DFT-r2SCAN gives MnAg2Sb2S6 (space group C2/m, #12) a highest phonon frequency ω_max of 289 cm^-1, a mean phonon frequency of 151 cm^-1, a first-moment Debye temperature of 289 K, a max. phononic bandgap width of 0 cm^-1, a ZPE of 28.0 meV per atom and a cV(298 K) of 0.369 J/(g K).